Compound; Functional; r(P-C), leaving ligand, reactant geometry [angstrom]; Total Wiberg-Mayer bond index to the leaving ligand; Compliance-based force constant of the bond that breaks [N/m]; q_Bader(LG), reactant (LG = leaving group) [e]; Electronic dissociation energy to frozen fragments [kJ mol⁻¹]
the gas-phase reaction PMe2Ph → PMe2 + Ph; PBE0-D3(BJ); 1.829; 0.96; 299; -0.58; 367
the gas-phase reaction P(nPr)Cl2 → PCl2 + nPr; PBE0-D3(BJ); 1.833; 0.96; 275; -0.41; 322